Computed values

compound & space group & case & method & softest optical mode frequency at q = 0 (negative if unstable) [cm-1] \\
\hline
Si2CN4 & Aea2 & +2.4% uniaxial strain along [100], other dimensions held & GFN1-xTB (tight binding) & 134.8 \\